Computed values

Ag-La-Y compound AgLaY (Cmcm), on the lattice of MgLaY / rev-vdW-DF2 / computed band gap 0.00 eV
Ba2CuO2F (R-3m) / HSE06 / computed band gap 3.91 eV
BeAl2Te3Se (P1) / r²SCAN / computed band gap 2.11 eV
CsRb5Au2Br4 (cesium rubidium gold bromide) (C2/m) / HISS+SOC / computed band gap 3.67 eV
Y-Ag-In compound YAg2In (I4/mmm) / r²SCAN / computed band gap 0.00 eV
ordered Ge0.75Si0.25 (Pmma), +1.5% biaxial strain in the (010) plane / rVV10 / computed band gap 0.00 eV
SnMoS2Se2 (P-6m2), on the lattice of TiMoS2Se2 / HSE06 / computed band gap 0.70 eV
α-zinc pyrovanadate, +3% biaxial strain in the (001) plane / HSE06 / computed band gap 4.13 eV
LaPtAs (lanthanum platinum arsenide) (P-6m2) / HSEsol / computed band gap 0.00 eV
CsNa2SbSe3S (Cm) / DD-r2SCANH / computed band gap 3.66 eV
BaAuGe2 (barium gold germanide) (R-3m) / PBEsol / computed band gap 0.00 eV
Ag-In-Sn compound AgIn2Sn (P4mm) / r²SCAN / computed band gap 0.00 eV
Mg2Cd3S2Se3 (R3m) / HISS / computed band gap 2.44 eV
Pd-Au-Sn compound Pd2AuSn (Fm-3m) / AM05 / computed band gap 0.00 eV
ordered Mg0.4Cd0.6S (R-3m) / DD-r2SCANH / computed band gap 2.25 eV
V-Pt-In compound V6PtIn (Pm-3) / PBEsol+DMFT / computed band gap 0.00 eV
GaAl2P2As (I-4m2), +1.5% uniaxial strain along [110] / HSE06 / computed band gap 2.15 eV
ZnGa2SiAsP3 (Cm) / HISS / computed band gap 2.33 eV
Cs2MgZnAg2Se4 (C222) / LAK / computed band gap 2.59 eV
θ-Al2Cu (I4/mcm) / SCAN / computed band gap 0.00 eV [experiment: band gap = 0 eV (Al2Cu type, a metal, no gap)]
tetragonal SiS2 (I-42d) / GLLB-SC / computed band gap 5.35 eV
SiZr2TiO8 (Cmm2) / GW (G₀W₀@HSE06) / computed band gap 4.41 eV
CaAuGe (calcium gold germanide) (P-6m2) / HSE06 / computed band gap 0.00 eV
MgHfN2 (I-42d) / HSE06 / computed band gap 3.59 eV